First-principles data

| formula | space group | system | method | remark | result |
|---|---|---|---|---|---|
| ordered Sb₂Se₀.₅Te₂.₅ | #12 | - | HSE06@PBE | - | calculated energy separation between the highest filled and lowest empty states 0.000 eV |
| MgNb₂O₆ (100) surface | #113 | film 7.1 angstroms in thickness | PBE | - | conduction band minimum below the vacuum level 4.9 eV |
| LaNi2Si | R-3m | (11-20) surface, 4.0 Å film | SevenNet-0 (machine-learned potential) | - | E_surf 1.1 J/m^2 |
| orthorhombic PdSe₂ | - | Cuᵢ[0] defect, supercell size: 24 atoms | rVV10 | - | displacement d_max of the most displaced host atom 0.696 Å |
| ordered Sc₀.₈In₀.₂N | #12 | - | PET-MAD-S 1.6+D3(BJ) (machine-learned potential) | - | frequency of the lowest Γ-point optical mode (negative values denote imaginary frequencies) 144.8 cm^-1 |
| Mg₄GaBi | #166 | Ag_Mg defect (10-fold site), 1-in-16 replacement | PBEsol | - | a 4.635 Å; c 23.74 Å; average distance from the dopant site to its 10 nearest neighbors 3.020 Å; volume change per atom -0.856 % |
| HfSn4S7Se3 | P1 | Te substituting for Se (site 1 of 3), 1 in 6 | PBE+D3(BJ) | - | substitution energy E_sub 0.6 eV |
| Co₃Ge₂ (112̄0) surface | #187 | film 7.8 angstroms in thickness | PBEsol | - | E_surf 1.7 J/m^2 |
| orthorhombic LaInO3 | Pnma | (100) surface, 8.9 Å film | PBEsol | - | conduction band minimum below the vacuum level 3.6 eV |
| CoAu | #123 | - | PBE | - | mass density 14.56 g cm⁻³; avg. NN distance r_NN 2.732 Å; average bond length from Au to its 12 closest atoms 2.744 Å; average bond length from Co to its 12 closest atoms 2.744 Å |
| CuBiOTe | P4/nmm | neutral O vacancy, 32-atom cell | PBEsol | - | density of states within about 0.4 eV of the Fermi energy 0.160 states/eV per atom |
| L11 NiCu (112̄0) surface | - | film 8.6 angstroms in thickness | PBEsol | - | E_surf 2.4 J/m^2 |
| ordered IrAl₀.₂₅Ga₀.₇₅ | #229 | - | PBEsol | - | enthalpy of formation -0.5 eV atom⁻¹ |
| ordered PbS₀.₅Se₀.₅ (112̄0) surface | #166 | film 4.2 angstroms in thickness | PBE | doubtful: it includes the strain energy of another functional's geometry | E_surf 0.2 J/m^2 |
| CoAgAl₂ | #123 | Pb_Al defect, 1-in-16 replacement | PBEsol | - | substitution energy E_sub 2.5 eV |
| Pt₂Ni₃Cu (001) surface | #10 | film 12.5 angstroms in thickness | PET-OMat-S (machine-learned potential) | - | E_surf 1.5 J/m^2 |